HSE06 run on orthorhombic Bi2Cs8Te (space group Immm, no. 71) finished: theoretical band gap = 0.8 eV
r2SCAN run on cubic Ag6LuO8Cl (space group Fm-3m, no. 225) finished: theoretical band gap = 0.0 eV
r2SCAN run on monoclinic Au3CuGe (space group P2_1/m, no. 11) finished: theoretical band gap = 0.0 eV
r²SCAN+rVV10 run on monoclinic SnTiNa2Cl8 (space group P2/m, no. 10) finished: theoretical band gap = 0.4 eV
r2SCAN run on orthorhombic AlNi8Si2 (space group Immm, no. 71) finished: theoretical band gap = 0.0 eV
HSE06 run on MnPtF6 (space group R-3) finished: theoretical band gap = 3.5 eV
HSE06 run on monoclinic Fe2Rb8O7 (space group P2_1/c, no. 14) finished: theoretical band gap = 2.9 eV
HSE06 run on NdPdSb (space group P63/mmc) (remark: 4f levels left out) finished: theoretical band gap = 0.0 eV
r2SCAN run on monoclinic Y6GeP2S3 (space group C2/m, no. 12) finished: theoretical band gap = 0.0 eV
r2SCAN run on TaCo2Ni (space group P4/mmm) finished: theoretical band gap = 0.0 eV
HSE06 run on half-Heusler RuZrTe finished: theoretical band gap = 1.8 eV
HSE06 run on monoclinic NpCaLiO5 (space group C2/c, no. 15) finished: theoretical band gap = 3.0 eV
HSE06 run on K3Ti2Br9 (space group P21) finished: theoretical band gap = 2.6 eV
HSE06 run on orthorhombic EuB2H8 (space group Fdd2, no. 43) finished: theoretical band gap = 2.9 eV
HSE06 run on rhombohedral SrBa2B6O12 (space group R-3c, no. 167) finished: theoretical band gap = 6.5 eV
HSE06 run on orthorhombic W2BiErO9 (space group Pnma, no. 62) (remark: 4f levels left out) finished: theoretical band gap = 4.2 eV
HSE06 run on orthorhombic YOS (space group Cmce, no. 64) finished: theoretical band gap = 2.2 eV
r2SCAN run on rhombohedral ordered W1.5Mo1.5Al (space group R32, no. 155) finished: theoretical band gap = 0.0 eV
r2SCAN run on orthorhombic Ni2La7S2 (space group Imm2, no. 44) finished: theoretical band gap = 0.0 eV
HSE06 run on Ni2RhAu (space group P4/mmm) finished: theoretical band gap = 0.0 eV
HSE06 run on monoclinic MnRbPO4 (space group P2_1, no. 4) finished: theoretical band gap = 4.5 eV
HSE06 run on tetragonal Cr2La3N6 (space group I4/mmm, no. 139) finished: theoretical band gap = 0.0 eV
HSE06 run on trigonal ThKCsBr6 (space group P-31c, no. 163) finished: theoretical band gap = 5.8 eV
HSE06 run on trigonal Sr2O2H2ICl (space group P3m1, no. 156) finished: theoretical band gap = 4.4 eV